DFT results

When hexagonal SrRh₃Si₂ [P6/mmm] is calculated with DFT-r2SCAN, the Im ε_inter at ħω = 0.5 eV is 20, the Im ε_inter at ħω = 0.75 eV is 11, the Im ε_inter at ħω = 1 eV is 15, the Im ε_inter at ħω = 1.25 eV is 26, the Im ε_inter at ħω = 1.5 eV is 20 and the Im ε_inter at ħω = 2 eV is 14.